Simulation summary

TlPO3 in P21/c, (001) surface, 12.1 Å film; r²SCAN+rVV10 (remark: doubtful: it includes the strain energy of another functional's geometry); surface energy 0.27 J/m2
orthorhombic gadolinium aluminate, As atom occupying an Al lattice site (As_Al), sublattice concentration 1/8; DFT (PBEsol); lattice constant a 5.404 Å; lattice constant b 7.499 Å; lattice constant c 5.264 Å; mean distance from the doped site to its 6 nearest neighbours 2.076 Å; change in volume per atom 3.479 %
B1 lithium fluoride, neutral F vacancy (V_F), 32-atom simulation cell; DFT (PBEsol); net spin moment of the cell 1 μB; largest spin moment on one atom 0.018 μB
wurtzite ZnTe in P63mc, Ag substituting for Zn, 1 in 18; r2SCAN meta-GGA; substitution energy 1.44 eV
Mg3Cd2ZnTe6 in P-4m2; DSH; computed widest gap near the Fermi level 2.846 eV; computed gap between filled and empty levels 2.846 eV
Cd4HgSSe4 in Imm2, (100) surface, 8.6 Å film; HSE06 hybrid DFT; surface energy 0.29 J/m2
Ca2Zn3Al(010) surface in Cm, 6.7 Å slab; SOGGA (remark: doubtful: it includes the strain energy of another functional's geometry); surface energy 1.10 J/m2
La2Pd6BSn in C2/m, neutral interstitial La (La_i), 30-atom supercell, referenced to the pure elements; HSE06 hybrid DFT (remark: doubtful: it includes the strain energy of another functional's geometry); defect formation energy -0.04 eV
TaNb2Al9(100) surface in C2/m, 8.5 Å slab; optB88-vdW; density of states within about 0.2 eV of the Fermi level 0.805 states/eV per atom
Ca5Bi3 in P6_3/mcm, neutral Ca on the Bi site (Ca_Bi), Ca-rich environment, 32 atoms per supercell; r2SCAN meta-GGA; defect formation energy 1.39 eV
Nb3MoCN2 in Immm, (100) surface, 8.7 Å film; r2SCAN meta-GGA; mean distance to the nearest neighbour 2.120 Å; distance between the film's outermost nuclei 7.022 Å; shortest distance between two atoms 2.030 Å
Sr2Mg5Si3 in Cmm2, Ba atom occupying a Sr lattice site (Ba_Sr) (12-fold site), sublattice concentration 1/6; DFT (PBEsol); density of states within about 0.4 eV of the Fermi level 0.314 states/eV per atom